According to LAK on r2SCAN geometries, an O atom (bonded to 3 Ga; 2.54 Å from the defect) at an O vacancy (charge +2; the missing O was bonded to 2 Ga and 1 Zn; nearest metals Ga at 2.1 Å, Ga at 2.5 Å, Zn at 2.6 Å, Ga at 2.9 Å and Ga at 3.3 Å) in amorphous Ga-Zn oxide (Ga:Zn = 5:1) (remark: such values missed their lab check; a learned potential made the glass; includes a lasting rearrangement of the glass) has a quadrupole coupling C_Q of ¹⁷O of 5.48 MHz.
According to LAK on r2SCAN geometries, an O atom (bonded to 4 Zn; 2.99 Å from the defect) at an O vacancy holding one H (charge -1; as H on metal; the missing O was bonded to 1 Ga and 3 Zn; nearest metals Zn at 1.7 Å, Ga at 1.9 Å, Zn at 1.9 Å, Zn at 2.0 Å and Zn at 3.5 Å) in amorphous Ga-Zn oxide (Ga:Zn = 1:2) (remark: such values missed their lab check; a learned potential made the glass; it may ionize in a larger cell; metals trap two of the electrons, and in HSE06 such forms are almost never as stable as charge +1) has a quadrupole coupling C_Q of ¹⁷O of -2.21 MHz.